- PtBa4 (100) surface (P2/m): RPBE RPBE ΔE_ads(*H) -0.467 eV, RPBE adsorption energy of CO -0.61 eV, RPBE ΔΔE_ads (H − CO) 0.15 eV
- Ni6NbHf (001) surface (Pmm2), slab: large: RPBE RPBE ΔE_ads(*H) -0.61 eV, RPBE ΔE_ads(*S) -2.126 eV, RPBE adsorption energy of H relative to that of S 1.52 eV
- Co2FeGa (Fm-3m), (110) surface: RPBE RPBE ΔE_ads(*H) -0.64 eV, RPBE adsorption energy of CH3 0.54 eV, RPBE ΔΔE_ads (H − CH3) -1.18 eV
- MoTa2 (I4/mmm): RPBE RPBE ΔE_ads(*H) -0.77 eV
- Cu6YSi2 (112) surface (P4/mmm): RPBE RPBE ΔE_ads(*H) -0.192 eV
- Tb5Se4 (R-3m), (10-110) surface: RPBE RPBE ΔE_ads(*H) -0.67 eV, RPBE ΔE_ads(*S) -4.14 eV, RPBE adsorption energy of H relative to that of S 3.47 eV
- TlNbHf2 (110) surface (Cmcm), slab: large: RPBE RPBE ΔE_ads(*H) -0.85 eV
- Ti5SiSb2 (100) surface (I4/mcm): RPBE RPBE ΔE_ads(*H) -1.019 eV
- B2 TiCo (Pm-3m), (110) surface: RPBE RPBE ΔE_ads(*H) -0.66 eV, RPBE adsorption energy of OH -1.55 eV, RPBE ΔΔE_ads (H − OH) 0.88 eV
- Zr4ScN5 (I4/m): RPBE RPBE ΔE_ads(*H) -0.01 eV, RPBE adsorption energy of OH -1.299 eV, RPBE ΔΔE_ads (H − OH) 1.29 eV
- Fe7Ge (001) surface (I4/mmm): RPBE RPBE ΔE_ads(*H) -0.54 eV, RPBE ΔE_ads(*N) -1.18 eV, RPBE adsorption energy of H relative to that of N 0.638 eV
- YCu4P2 (P42/mnm), (110) surface, slab: large: RPBE RPBE ΔE_ads(*H) -0.816 eV
- Pd5Fe4 (301) surface (I4/mmm): RPBE RPBE ΔE_ads(*H) -0.36 eV, RPBE ΔE_ads(*S) -1.64 eV, RPBE adsorption energy of H relative to that of S 1.28 eV
- ZnAg2Mg (110) surface (Fm-3m): RPBE (remark: relaxed again to a volume 8% larger than its try's) RPBE ΔE_ads(*H) 0.21 eV, RPBE adsorption energy of OH -0.40 eV, RPBE ΔΔE_ads (H − OH) 0.62 eV
- FeTaB3 (131) surface (Cmcm): RPBE RPBE ΔE_ads(*H) -0.33 eV, RPBE adsorption energy of OH -0.50 eV, RPBE ΔΔE_ads (H − OH) 0.17 eV
- MAX-phase GaTa2C: RPBE (remark: −0.10 eV on another face) RPBE ΔE_ads(*H) -0.98 eV